DFT results

compound, space group, case, theory, remark, result
Br-loss channel forming SiHCl2⁻ in DEA to gaseous SiHCl2Br, -, -, r2SCAN-D4//ωB97X-D3(BJ), not checked against measurements, thermodynamic threshold (T = 0 K) 1.75 eV
interstitial H near the interface of amorphous SiO2 on amorphous InGaZnO4, -, "4.0 Å into the amorphous InGaZnO4 from interface 2, bonded to 1 O at charge +1, bonded to 1 Ga at charge -1, Fermi level at the VBM of amorphous InGaZnO4, against H2 molecules", hybrid DFT (HSE06), one site in one model; its depth differs with its charge; not checked against measurements, formation energy of the defect with charge q = +1 -3.26 eV
"dimerized (100) face of Si0.5Ge0.5 (2×1 reconstruction, every dimer atom singly H-terminated)", -, "reaction Ge-H* + BuSH → Ge-SBu* + H2 (BuSH = butanethiol), 1.22 nm² cell, gas at 10 Pa", transition-state theory on rev-vdW-DF2//r2SCAN+rVV10, this method missed its lab check on sticking probabilities; one random arrangement of the alloy; with estimated vibrations, "log10 of the surface reaction rate constant relative to the adsorbed state, k in s⁻¹, T = 250 °C -2.2"
3R-indium(II) selenide, -, Si_i, hybrid DFT (HSE06), -, Si–Se nearest-neighbour bond length for charge +2 2.73 Å; Si–Se nearest-neighbour bond length for charge 0 2.38 Å
amorphous SiO2 with 4.1 OH per nm², -, "band of the symmetric Si-Cl stretch of Cl bonded to Si (mixed with the torsion of OH bonded to Si; skeletal bend at Si bonded to two Cl and two O; one mode per cell) at the reacting site after the step O-H* + O-SiCl3* → (O)2SiCl2* + HCl (earlier: SiCl4 binds at O-H and loses Cl as HCl), 1.5 nm² cell", rev-vdW-DF2, "not checked against measurements; one small patch, and a learned potential made the glass; the product may have lower forms; less sure, as it couples to atoms that were held", per-cell infrared absorption intensity for light polarized normal to the surface 47 km/mol
VSi2, P6222, "(10-12) surface, outer planes as cut: Si/VSi/V/VSi at depths of 0.0/0.4/0.8/1.2 Å", RPBE//rev-vdW-DF2, not checked against measurements, E_surf (at mid-range chemical potentials) 2.39 J m-2
titanium adatom on free-standing single-layer phosphorene, -, -, hybrid DFT (HSE06), "the same atoms are lower as another defect; such sites, shapes and spins missed their lab check", "z(Ti) − z(outer atomic plane), charge state q = 0 1.58 Å; Bader (QTAIM) charge of the Ti atom, q = 0 1.08 e; d(Ti–P) to the nearest neighbour at q = -1 2.39 Å; z(Ti) − z(outer atomic plane), charge state q = -1 1.22 Å; Bader (QTAIM) charge of the Ti atom, q = -1 1.17 e"
La in place of Zr at the 180° domain wall on (100) in polar orthorhombic (Pca21) ZrO2, -, "with the tetragonal pattern reversed and the polar layers in register, charge -1, defect at (0, 0, 0) of the non-polar parent's cell, one defect per 51 Å² of wall, wall moving with oxygen crossing the cation plane", PBEsol on r2SCAN+rVV10 geometries, "not checked against measurements; uncorrected for its images' field, which can attract the wall", "barrier to the wall stepping through the defect in the more favourable direction 0.023 eV; E_b (wall step through the defect, harder direction) 0.238 eV; ΔE_barrier for the DW to pass the defect, overall, easier direction 0.424 eV; overall migration barrier of the domain wall past the defect in the harder direction 0.477 eV"
C_S/V_S complex (vacancy on the opposite side of the layer) in free-standing monolayer 2H-WS2, -, -, r2SCAN+rVV10, -, equilibrium charge state at midgap 0.00 e
isolated neutral Ti–Zn atom pair, -, "lowest electronic state found, head-on collision, by centre-of-mass energy", scalar-relativistic Hartree-Fock, not checked against measurements, r_min at 3000 eV 0.3593 Å
melt-quenched amorphous InGaZnO4 (quench rate 3 K/ps), -, "Zn atom (neighbours O at 1.95, 2.00, 2.02 and 2.12 Å; nearest metal Zn at 2.80 Å; 1.88 Å from the defect) at an O vacancy (charge +1; the missing O was bonded to 1 In, 1 Ga and 2 Zn; nearest metals Ga at 1.8 Å, Zn at 1.9 Å, In at 2.5 Å, Zn at 2.8 Å and Ga at 3.6 Å)", LAK on r2SCAN geometries, a learned potential made the glass; it may ionize in a larger cell; this form is never the stable one in HSE06, integrated s spin density within the atom's PAW sphere 0.008 electrons; p component of the local spin magnetization in the PAW sphere 0.007 electrons; l = 2 spin population in the atom's PAW augmentation sphere 0.011 electrons
Cu substituting for one Si atom at a depth of 1.4 Å in Si-terminated NiSi2(111), -, -, BEEF-vdW on rescaled rev-vdW-DF2 geometries, the same calculation in rev-vdW-DF2 missed its lab check on pure metals, "E_sub (Cu replacing Si, solid Cu and Si as references) 0.22 eV; impurity segregation energy, E(this site) − E(same site type 4.6 Å deep) 0.44 eV"